Computed values

Calculations on rutile-type TiO$_2$ with 2 Sc and 1 Mo substituted on the Ti sublattice per 16-formula-unit cell (lowest-total-energy arrangement found, relaxed lattice and positions, Fmm2, b ≥ a in ideal rutile axes, uniform single domain at 0 K, cell held fixed) with r2SCAN+rVV10 with PBEsol's Born charges and ε∞ (remark: this method missed its lab check; the rutile cell can't hold a distortion that may lower it; a very soft mode makes the permittivity uncertain along one axis; functionals disagree over twofold along one direction; functionals give different space groups; the cell is polar, so this may be a frozen ferroelectric's response; undoped rutile TiO2 comes out much too soft) yield a smallest principal value of the zero-frequency dielectric tensor of 123, a second-largest eigenvalue of the total (electronic + ionic) dielectric tensor of 439 and a highest principal value of the static permittivity tensor of 520.

Calculations on perovskite BaTiO$_3$:Nd,Al (2 Nd_Ba + 2 Al_Ti per 8 f.u.) (one quasirandom supercell, unstressed, monoclinic Cm, pseudocubic a ≤ b ≤ c, single domain at T = 0 K under constant strain) with LDA (remark: the same calculation in r2SCAN+rVV10 missed its lab check; a very soft mode makes the permittivity uncertain along one axis; the cell is polar, so this may be a frozen ferroelectric's response) yield a smallest principal value of the zero-frequency dielectric tensor of 69.3, a second-largest eigenvalue of the total (electronic + ionic) dielectric tensor of 91.6 and a highest principal value of the static permittivity tensor of 510.

Calculations on rutile-type TiO$_2$ with 3 Sb and 1 Li substituted on the Ti sublattice per 16-formula-unit cell (lowest-energy configuration found, relaxed to zero stress, space group C2, ideal rutile axes with a ≤ b, single domain at 0 K and constant strain) with GGA-PBEsol (remark: the same calculation in r2SCAN+rVV10 missed its lab check; the rutile cell can't hold a distortion that may lower it; a very soft mode makes the permittivity uncertain along one axis; functionals disagree over twofold along one direction; its symmetry isn't settled; undoped rutile TiO2 comes out much too soft) yield a smallest principal value of the zero-frequency dielectric tensor of 70.6, a second-largest eigenvalue of the total (electronic + ionic) dielectric tensor of 114 and a lower bound on the highest principal static permittivity of 1400.